First-principles data

1. Al-substituted Zn0.67Mg0.33O in the rocksalt structure (cation-site occupancy: 12.5% Al, 6.25% compensating vacancies), fully relaxed, single Zn23Mg16Al6O48 SQS: r²SCAN+rVV10 cell volume divided by the number of cation sites 18.49 Å3
2. polar orthorhombic (Pca21) ZrO2 with Ce on 12.5% of the cation sites, (111) film at -2% biaxial strain, one quasi-random Zr28Ce4O64 cell, lowest unconstrained path found for polarization reversal in 32 formula units: r²SCAN+rVV10 V_TS per cation 34.40 Å3, calculated bandgap energy (at the transition state) 2.45 eV
3. HfO2 (polar orthorhombic, No. 29) doped with Y and Ta on 6.25% and 6.25% of the cation sites respectively, in-plane cell vectors of the polar phase's (001) plane scaled by -2% biaxial strain, own orientation of lowest energy, one special quasi-random Hf28Y2Ta2O64 cell: r²SCAN+rVV10 cell volume divided by the number of cation sites 33.26 Å3, average in-plane stress (positive = tensile, negative = compressive) -0.7 GPa
4. HfO2 (polar orthorhombic, No. 29) doped with Sr and Mo on 6.25% and 6.25% of the cation sites respectively, fully relaxed, single Hf28Sr2Mo2O64 SQS: r²SCAN+rVV10 cell volume divided by the number of cation sites 33.68 Å3, average anion off-centering along the polar direction, relative to the fluorite sites 0.274 Å
5. polar o-HfO2 with 6.25% of the cations replaced by Sr and 3.12% of the O sites left vacant as compensation, in-plane cell vectors of the polar phase's (111) plane scaled by -2% biaxial strain, own orientation of lowest energy, one special quasi-random Hf30Sr2O62 cell: r²SCAN+rVV10 cell volume divided by the number of cation sites 33.00 Å3, average in-plane stress (positive = tensile, negative = compressive) -7.5 GPa
6. (Na, B)-codoped ZnO in the rocksalt structure (4.17% and 4.17% of cation sites, respectively), fully relaxed, single Zn44Na2B2O48 SQS: r²SCAN+rVV10 cell volume divided by the number of cation sites 19.45 Å3
7. polar orthorhombic (Pca21) ZrO2, (011) film at +3% biaxial strain, uniform polarization reversal with the polar and spacer layers swapping roles: r²SCAN+rVV10 V_TS per cation 35.26 Å3, calculated bandgap energy (at the transition state) 4.69 eV
8. polar orthorhombic (Pca21) Hf0.75Zr0.25O2 with Ga on 12.5% of the cation sites and compensating vacancies on 3.12% of the O sites, stress-free, one quasi-random Hf21Zr7Ga4O62 cell: r²SCAN+rVV10 cell volume divided by the number of cation sites 33.15 Å3, average anion off-centering along the polar direction, relative to the fluorite sites 0.235 Å
9. wurtzite GaN with 25% Zn and 25% Sn on the cation sublattice, zero pressure, single Ga24Zn12Sn12N48 SQS realization, lowest switching path found with all atoms free to move independently, 48 f.u.: r²SCAN+rVV10 V_TS per cation 25.31 Å3, transition-state c/a ratio 1.645, calculated bandgap energy (at the transition state) 0.40 eV
10. wurtzite Al0.67Sc0.33N with Si on 4.17% of the cation sites and C on 4.17% of the anion sites, stress-free, one quasi-random Al30Sc16Si2C2N46 cell, uniform polarization reversal through the layered hexagonal structure: r²SCAN+rVV10 V_TS per cation 21.87 Å3, transition-state c/a ratio 1.270, calculated bandgap energy (at the transition state) 1.38 eV
11. strontium and silicon co-doped zinc blende GaN, 4.17 at.% Sr and 4.17 at.% Si on the cation sublattice, fully relaxed, single Ga44Sr2Si2N48 SQS: r²SCAN+rVV10 cell volume divided by the number of cation sites 23.04 Å3